DFT results

compound; symmetry; case; theory; remark; VBM depth below vacuum [eV]
Hf₂Pt₂S₃Se₅; -; 2D sheet; BEEF-vdW; doubtful; 5.80
(100) NaMg₂InSe₄ surface; I-42m, #121; 9.4 Å thick film; r2SCAN meta-GGA; -; 5.64
(010) barium metavanadate surface; P2₁/c, #14; 10.6 Å thick film; r2SCAN meta-GGA; -; 6.69
(010) Pb₅SSe₂Te₂ surface; Imm2, #44; 9.3 Å thick film; r2SCAN meta-GGA; -; 4.58
(11-20) Ca₃SeC₃ surface; P-6m2, #187; 4.0 Å thick film; GGA-PBEsol; -; 3.13
(111) vacancy-ordered double perovskite potassium hexachlorotitanate surface; -; 5.6 Å thick film; GGA-PBEsol; -; 6.85
(11-20) Sn₂GeSe₃ surface; P3m1, #156; 8.2 Å thick film; WC; -; 4.72
(100) bismuth vanadate surface; C2, #5; 12.6 Å thick film; MS2; -; 7.85
InSbSTe₂; Pm, #6; 2D sheet, 1L; vdW-DF; doubtful; 5.36
(11-20) RbK₂I₃ surface; P-3m1, #164; 12.6 Å thick film; HSE03; -; 5.81
(10-10) Zn₆S₅Se surface; P31m, #157; 5.7 Å thick film; r2SCAN+SOC; -; 6.34
(010) SrHOBr surface; C2/m, #12; 6.4 Å thick film; GGA-PBEsol; -; 5.71
SnGeS3; P21/c; sheet, 1 layer; DFT-LDA; -; 5.52
BaCdOS; -; (11-20) film, about 8 Å thick (on the ordered crystal's own axes), with Sr for the outermost Ba; GGA-PBEsol; -; 4.99
(110) zinc peroxide surface; Pa-3, #205; 3.4 Å thick film; HSE06 hybrid DFT; -; 7.16
(010) Sc₂S₂Te surface; Immm, #71; 5.1 Å thick film; HISS; -; 6.47
KBiTe2; R-3m; (11-20) surface, 6.8 Å film; HSE12; -; 4.73
(010) ordered Mg₀.₅Zn₀.₅S surface; Pnma, #62; 5.5 Å thick film; HISS; -; 6.62
(11-20) BaMgAsH surface; P3m1, #156; 9.0 Å thick film; GGA-PBEsol; -; 4.27
(010) ordered Mg₀.₅Cd₀.₅Te surface; Cm, #8; 11.4 Å thick film; r2SCAN meta-GGA; -; 5.82
BaYb2NiO5; -; (100) film, about 7 Å thick, with Co for the outermost Ni; r2SCAN meta-GGA; 4f levels left out; 2.22
BaCuAs; I41md; (110) surface, 4.7 Å film; rev-vdW-DF2; -; 3.03
(100) ordered GaAs₀.₅Sb₀.₅ surface; P2₁, #4; 3.8 Å thick film; GGA-PBEsol; -; 4.46
(010) Ga₂SSe₂ surface; Cm, #8; 11.3 Å thick film; HSE06 hybrid DFT; -; 6.62
scandium oxyiodide; -; Br-on-I substitution (Br(I)) (2-fold site) in a sheet, doped with 12.5% bromine; TASK; doubtful; 6.17
SrCaMgP₂; -; (110) thin film, slab thickness of about 8 Å, surface indexed in the ordered cell; HISS; -; 3.46
(010) MgCdHgS₃ surface; Imm2, #44; 4.1 Å thick film; MS-PBEl; -; 5.84
(110) NaCaP surface; F-43m, #216; 14.2 Å thick film; TASK; -; 3.70
ordered MoS₀.₅Te₁.₅; Pmn2₁, #31; 2D sheet, 1L; HSE06 hybrid DFT; doubtful; 5.09
(001) europium(II) iodide surface; Pbca, #61; 8.1 Å thick film; HSEsol; -; 4.79
(010) Ca₂GaGeAs surface; P2₁/m, #11; 4.1 Å thick film; GGA-PBEsol; -; 3.04
BaMgO2; P4/nmm; (100) surface, 5.9 Å film; PBEsol+D3; -; 3.99